rupture of the SiF-Si backbond by OH⁻ in an aqueous medium at a dimer of Si(100) modeled as a Si9 cage with H termination, microsolvated by 3 extra waters, 1 mol/L etchant, associative route by r²SCAN-D4/SMD//B3LYP-D4 (remark: this method missed its lab check) -> maximum Gibbs energy rise from the reactants or any minimum to a later transition state at 25 °C 33.2 kJ/mol, base-10 logarithm of the per-bond Eyring rate in s⁻¹ at 25 °C and an etchant concentration of 1 mol L⁻¹ 7.0
cleavage of the Si–Si bond in the Si cluster model Si(SiH3)2(OH)-SiH3 by aqueous F⁻, associative alternative to the lowest reaction path identified, at 1 M etchant with 3 more explicit waters by DLPNO-CCSD(T)/CBS//B3LYP-D4 plus ωB97M-V/SMD solvation (remark: this method missed its lab check; rough, as a constrained structure stands in for a saddle) -> maximum Gibbs energy rise from the reactants or any minimum to a later transition state at 25 °C 87.0 kJ/mol
cleavage of the Si–N bond of the silicon nitride cluster model Si(NHSiH3)2F-NHSiH3 by NH3 in aqueous solution, microsolvated by 3 extra waters, 1 mol/L etchant, associative route by ωB97M-V/C-PCM//B3LYP-D4 (remark: this method missed its lab check; ωB97M-V's Si-N barriers are far below those from measured etch rates) -> maximum Gibbs energy rise from the reactants or any minimum to a later transition state at 25 °C 79.2 kJ/mol, base-10 logarithm of the per-bond Eyring rate in s⁻¹ at 25 °C and an etchant concentration of 1 mol L⁻¹ -1.1
the aqueous cleavage of the Si-O bond of Si(OH)3-OH by HCl, 3 further explicit waters, etchant at 1 mol/L, its parts already together, an alternative to the lowest path found, direct path with no adduct by DLPNO-CCSD(T)/CBS//B3LYP-D4 plus ωB97M-V/SMD solvation (remark: this method missed its lab check) -> maximum Gibbs energy rise from the reactants or any minimum to a later transition state at 25 °C 69.7 kJ/mol
the aqueous oxidation of the Si-Ge bond of SiH2(GeH3)-GeH3 (a cluster model of SiGe) by H2O2 with HCl, 3 further explicit waters, etchant at 1 mol/L, its parts already together, one-step oxidation by ωB97M-V/C-PCM//B3LYP-D4 (remark: this method missed its lab check; ωB97M-V's barriers for Ge and SiGe are far above those from measured etch rates) -> maximum Gibbs energy rise from the reactants or any minimum to a later transition state at 25 °C 140.0 kJ/mol, log₁₀(k_TST/s⁻¹) per bond (25 °C, [preassociated etchant] = 1 M) -11.7
the aqueous oxidation of the Si-Si bond of SiF2-Si on an edge of a ten-atom cage cut from silicon and capped with H, as on a (100) face (a cluster model of silicon) by H2O2, 3 further explicit waters, etchant at 1 mol/L, multistep oxidation by PBE0-D3(BJ)/SMD//B3LYP-D4 (remark: this method missed its lab check) -> maximum Gibbs energy rise from the reactants or any minimum to a later transition state at 25 °C 48.3 kJ/mol, base-10 logarithm of the per-bond Eyring rate in s⁻¹ at 25 °C and an etchant concentration of 1 mol L⁻¹ 4.3
the aqueous cleavage of the Si-Si bond of SiH2(SiH3)-SiH3 (a cluster model of silicon) by F⁻ with NH4⁺, 3 further explicit waters, etchant at 1 mol/L, its parts already together, associative path by LC-ωPBE-D3(BJ)/SMD//B3LYP-D4 (remark: this method missed its lab check) -> maximum Gibbs energy rise from the reactants or any minimum to a later transition state at 25 °C 125.2 kJ/mol, log₁₀(k_TST/s⁻¹) per bond (25 °C, [preassociated etchant] = 1 M) -9.1
NH3-assisted hydrolysis of the Ge–Ge bond in the germanium cluster model GeH2(GeH3)-GeH3 in aqueous solution, direct mechanism with no adduct intermediate, 3 additional explicit waters, etchant concentration 1 mol/L by ωB97M-V/SMD//B3LYP-D4 (remark: this method missed its lab check; ωB97M-V's barriers for Ge and SiGe are far above those from measured etch rates) -> maximum Gibbs energy rise from the reactants or any minimum to a later transition state at 25 °C 145.1 kJ/mol, base-10 logarithm of the per-bond Eyring rate in s⁻¹ at 25 °C and an etchant concentration of 1 mol L⁻¹ -12.6, log10 of the bimolecular Eyring rate constant per bond (L mol⁻¹ s⁻¹, 25 °C, dilute limit) -12.6
oxidation of the Si–H bond in SiH2F-H by peracetic acid in aqueous solution, microsolvated by 3 additional H2O, c(etchant) = 1 mol/L, oxidation in multiple steps by LC-ωPBE-D3(BJ)/SMD//B3LYP-D4 (remark: this method missed its lab check) -> maximum Gibbs energy rise from the reactants or any minimum to a later transition state at 25 °C 102.5 kJ/mol, base-10 logarithm of the per-bond Eyring rate in s⁻¹ at 25 °C and an etchant concentration of 1 mol L⁻¹ -5.2
Si–O cleavage reaction Si(OSiH3)2(CH3)–OSiH3 + HF + H3PO4 in water (cluster model of low-k OSG), 1 M pre-complexed etchant, +3 explicit H2O, associative route by LC-ωPBE-D3(BJ)/SMD//B3LYP-D4 (remark: this method missed its lab check) -> maximum Gibbs energy rise from the reactants or any minimum to a later transition state at 25 °C 75.8 kJ/mol, log₁₀(k_TST/s⁻¹) per bond (25 °C, [preassociated etchant] = 1 M) -0.5
Si nitride Si-N bond cleavage by F⁻ (Si(OH)3-NH2 cluster, water as solvent), microsolvated by 4 extra waters, 1 mol/L etchant, associative route by ωB97M-V/C-PCM//B3LYP-D4 (remark: this method missed its lab check; ωB97M-V's Si-N barriers are far below those from measured etch rates) -> maximum Gibbs energy rise from the reactants or any minimum to a later transition state at 25 °C 40.9 kJ/mol, base-10 logarithm of the per-bond Eyring rate in s⁻¹ at 25 °C and an etchant concentration of 1 mol L⁻¹ 5.6
hydrolytic cleavage of the silicon–carbon bond in Si(CH2SiH3)2(OH)-CH2SiH3 (a molecular model for SiC or SiCO) by H3O⁺ in aqueous acid, reactants plus 3 explicit H2O, etchant conc. 1 M, dissociative mechanism by r²SCAN-D4/SMD//B3LYP-D4 (remark: this method missed its lab check; probably too high, as the hydronium must stay beside the bond) -> maximum Gibbs energy rise from the reactants or any minimum to a later transition state at 25 °C 142.6 kJ/mol, base-10 logarithm of the per-bond Eyring rate in s⁻¹ at 25 °C and an etchant concentration of 1 mol L⁻¹ -12.2